Computed values

[PBEsol at r2SCAN's lattice] α-quartz silicon(IV) oxide, O–Ge defect pair (O_i–Ge_Si), charge +2, C1 symmetry, local vibrational mode: the only one, mainly a stretch of O-O (remark: its lab check passed, but had no case like this): wave number within the harmonic approximation = 1413 cm^-1
[DFT (r2SCAN)] Se at the Σ9 (221)[1-10] symmetric tilt grain boundary in fcc Cu, one solute atom per 0.77 nm² (remark: only its sign was checked against measurements): Rice-Wang change in cleavage work per impurity atom (negative when embrittling), impurity left in place on cleavage = -1.86 eV, segregation-induced change in ideal work of fracture per unit area, solute staying at its as-cleaved site = -0.39 J/m²
[PBE0-D3(BJ)/SMD//B3LYP-D4] aqueous cleavage of the Si-F bond of SiF3-F by HO2⁻ (keeping its O-O bond), 3 additional explicit H₂O, etchant at 1 mol L⁻¹, associative reaction path (remark: this method missed its lab check): relative Gibbs energy of the pre-reactive complex (25 °C, separated reactants as zero) = 21.7 kJ/mol, ΔG(INT1, adduct) at 25 °C relative to separated reactants = -78.4 kJ/mol, ΔG of TS2 vs. separated reactants (Si–O formation, 25 °C) = -56.5 kJ/mol, free energy of intermediate 2 (an adduct) with respect to the isolated reactants at 25 °C = -73.6 kJ/mol, Gibbs energy ΔG of transition state 3 (involving 3 hydrogen transfers) at 25 °C referenced to the reactants at infinite separation = -53.3 kJ/mol, Gibbs energy of the third reaction intermediate (adduct) minus the summed Gibbs energies of the individual reactants at 25 °C = -72.5 kJ/mol
[scalar-relativistic MP2] isolated neutral Fe–In diatomic system, lowest-energy state found, with respect to the isolated atoms (remark: not checked against measurements; less sure, as one determinant describes the pair poorly; far from CCSD(T), as second order isn't enough): pair interaction energy at an interatomic distance of 1.4 Å = 24.91 eV
[PBE0-D3(BJ)//ωB97X-D3(BJ)] gas-phase dissociation W(O)Me → WO + CH3 (remark: not checked against measurements; a ground state's spin is unsure): dissociation energy at 0 K = 2.92 eV
[HSE06-D3(BJ)//r2SCAN+rVV10] periodic bulk crystal of FeCl2 (C2/m), etch reaction FeCl2(s) + CO(g) → FeCl2(CO)(g) (remark: only r2SCAN+rVV10 has a lab check's verdict): total reaction energy per atom removed = 1.66 eV
[PBEsol on HSE06 geometries] Al2O3 film on the GaN(0001) substrate, O vacancy (charge 0; 3.6 Å into the amorphous Al2O3 from the interface at the Ga face (0001) of GaN; nearest its centre are Al at 1.7 Å, Al at 1.7 Å and O at 2.2 Å) in a stack (remark: atoms' shifts narrowly missed their lab check; one small model of the interface; the glass has partly ordered): defect-induced initial-state ΔEB(Al 2p) for one atom at a distance of 2.8 Å from the defect center = -0.04 eV, defect-induced initial-state ΔEB(O 1s) for one atom at a distance of 2.8 Å from the defect center = -0.08 eV, initial-state O 1s BE shift due to the defect for the atom with the lower of 2 distinct values 2.9 Å from its center = -0.25 eV, initial-state contribution to the defect-induced O 1s binding-energy shift ΔEB of an individual atom 2.9 Å from the defect center (algebraically higher of 2 distinct shifts at that distance) = -0.14 eV, defect-induced initial-state ΔEB(Al 2p) for one atom at a distance of 3.0 Å from the defect center = -0.09 eV, defect-induced initial-state ΔEB(O 1s) for one atom at a distance of 3.0 Å from the defect center = 0.14 eV
[a collision-limit estimate on ωB97M(2)//PBE0-D3(BJ)] the gas-phase reaction MoO2Cl2(NHMe2) → MoO2Cl2 + HNMe2 (remark: not checked against measurements): maximum possible log10 k∞ at 200 °C, k∞ in s⁻¹ = 8.4, maximum possible log10 k∞ at 300 °C, k∞ in s⁻¹ = 10.2, maximum possible log10 k∞ at 400 °C, k∞ in s⁻¹ = 11.4
[DFT (r2SCAN)] β-Ga2O3 (C2/m) with Ce on 4.17% of the Ga sites (1.6×10²¹ cm⁻³), periodic array of neutral dopants, site beside 6 O, at the undoped r2SCAN lattice, site symmetry m, no spin-orbit coupling (remark: not checked against measurements; dopant states pin the Fermi level, so the carrier count is an estimate): mean energy of the second-lowest majority-spin Ce f level in the conduction band (above the valence band edge) = 5.13 eV, bottom of the second-lowest majority-spin Ce f level in the conduction band (above the valence band edge) = 4.74 eV, top of the second-lowest majority-spin Ce f level in the conduction band (above the valence band edge) = 5.39 eV, filling of the second-lowest majority-spin Ce f level in the conduction band = 0.0 %, share on Ce of the second-lowest majority-spin Ce f level in the conduction band = 91 %
[PBE0-D3(BJ)] gaseous [V(OH)4]2 (remark: a ground state's spin is unsure): dipole moment = 0.49 D, HOMO eigenvalue = -7.25 eV, theoretical ΔE_HOMO-LUMO = 4.77 eV, E_ZPE = 297.5 kJ/mol, S°(298 K) = 514 J/(mol K), harmonic wavenumber of the strongest infrared band = 765 cm^-1
[LAK on r2SCAN geometries] amorphous phase of In-Ga-Zn-O with 2:2:1 cation stoichiometry, In atom (bonded to 5 O at 2.04 to 2.28 Å), quenched sample no. 2, free of defects (remark: such values missed their lab check, which had only other elements; a learned potential made the glass): ¹¹⁵In quadrupole coupling C_Q (eQV_zz/h) = -162 MHz
[scalar-relativistic Hartree-Fock] isolated neutral Li–Ru diatomic system, lowest state found, impact parameter b = 0, vs. Ecm (remark: not checked against measurements): minimum interatomic separation R_min in a collision at 1 eV = 1.903 angstrom, minimum interatomic separation R_min in a collision at 3 eV = 1.586 angstrom, minimum interatomic separation R_min in a collision at 10 eV = 1.236 angstrom, minimum interatomic separation R_min in a collision at 30 eV = 0.966 angstrom, minimum interatomic separation R_min in a collision at 100 eV = 0.707 angstrom, minimum interatomic separation R_min in a collision at 300 eV = 0.500 angstrom
[r2SCAN+rVV10] clean C54-TiSi2(001) surface, reaction aniline → C6H6N* + H* (by C-H scission), slab cell with a surface area of 1.57 nm² (remark: the slab has a lower form): Bader partial charge on the reacting Si atom in the transition-state structure = 0.23 e, Bader partial charge on the reacting C atom in the transition-state structure = -0.60 e, Bader partial charge on the reacting H atom in the transition-state structure = -0.23 e
[harmonic transition-state theory on r2SCAN+rVV10//rev-vdW-DF2] the reaction CH3C(C)CHC* → CH2C(C)CHC* + H* on Ru(0001) (remark: the same calculation in rev-vdW-DF2 missed its lab check on barriers): log10 of the forward rate constant in s⁻¹ at 200 °C = 6.5, log10 of the forward rate constant in s⁻¹ at 300 °C = 7.6, log10 of the forward rate constant in s⁻¹ at 400 °C = 8.4, log10 of the reverse rate constant in s⁻¹ at 300 °C, per site at unit coverages = 5.4
[LAK on r2SCAN geometries] amorphous phase of In-Ga-Zn-O with 2:1:3 cation stoichiometry, O atom (bonded to 1 In and 2 Zn; 3.72 Å from the defect) at interstitial H (charge -1; as a hydroxyl; nearest metals Zn at 2.4 Å, Zn at 2.6 Å, In at 2.7 Å, In at 2.7 Å and Zn at 2.8 Å) (remark: such values missed their lab check; a learned potential made the glass; it may ionize in a larger cell; metals trap two of the electrons, and in HSE06 such forms are almost never as stable as charge +1; includes a lasting rearrangement of the glass): ¹⁷O quadrupole coupling C_Q (eQV_zz/h) = 3.82 MHz
[r2SCAN-D4//ωB97X-D3(BJ)] gas-phase dissociative ionization e⁻ + SiMe2(SiH3) → SiMe2 + SiH3⁺ + 2 e⁻ (remark: not checked against measurements): thermodynamic energy threshold E_thr at 0 K = 10.80 eV